Calculated properties

| formula | system | functional | remark | result |
|---|---|---|---|---|
| CH3-functionalized a-SiO2 with 4.1 Si-CH3 sites per nm² | C atom (in C5H2F6O2; bonded to 2 C and O) of reacted hexafluoroacetylacetone (enol) (turned into C6H5F6O2 (with CH3 from the slab, on Si)), coverage 0.69 per nm² | HSE06 ΔSCF on r²SCAN+rVV10 geometries | its lab check passed, but had no case like this; one small patch, and a learned potential made the glass; other products may be lower | C 1s binding energy (referenced to the vacuum level of the adsorbate-free surface, calibrated to one measured line) 292.15 eV |
| hydroxylated monoclinic HfO2(-111) surface (2.3 terminal OH/nm², 2.3 bridging OH/nm²) | C atom (bonded to 2 O, and to O and Hf of the surface) of intact adsorbed CO2, coverage 0.76 per nm² | r²SCAN ΔSCF on r²SCAN+rVV10 geometries | its lab check passed, but had no case like this; at best metastable, as a reacted form is lower; less sure, as electrons probably drifted into a level that the hole pulls down | C 1s binding energy (referenced to the vacuum level of the adsorbate-free surface, calibrated to one measured line) 294.80 eV |
| pristine (0001) facet of α-phase Al2O3 | C atom (bonded to H and 2 C; one of 5 alike) of intact adsorbed aniline, coverage 0.73 per nm² | PBEsol ΔSCF on r²SCAN+rVV10 geometries | - | C 1s binding energy (referenced to the vacuum level of the adsorbate-free surface, calibrated to one measured line) 290.76 eV |
| bare Ru(0001) surface | C atom (in CH3N; bonded to 3 H and N) of the adsorbed product of the step NMe2* → NMe* + CH3* (earlier: NMe2 is adsorbed alone), coverage 0.99 per nm² | PBEsol ΔSCF on r²SCAN+rVV10 geometries | its lab check passed, but had no case like this; the product may have lower forms | BE(C 1s) relative to the Fermi edge with single-line experimental calibration 285.12 eV |
| p(2×1)-O/Mo(110) (0.5 ML, threefold hollow) | C atom (in C3H7Cl2Si; bonded to 2 H, C and Si) of reacted Si(nPr)Cl3 (split into C3H7Cl2Si (on O) and Cl (on Mo)), coverage 0.89 per nm² | r²SCAN ΔSCF on r²SCAN+rVV10 geometries | its lab check passed, but had no case like this; other products may be lower | BE(C 1s) relative to the Fermi edge with single-line experimental calibration 284.48 eV |
| H-terminated Si(100)-(2×1) (one H per dimer atom) | C atom (in C13H17HfO; bonded to 3 H and O) of the adsorbed product of the step Si-H* + Hf(MeCp)2Me(OMe) → Si-Hf(MeCp)2(OMe)* + CH4, coverage 0.85 per nm² | HSE06 ΔSCF on r²SCAN+rVV10 geometries | its lab check passed, but had no case like this; the product may have lower forms | C 1s binding energy (referenced to the vacuum level of the adsorbate-free surface, calibrated to one measured line) 291.36 eV |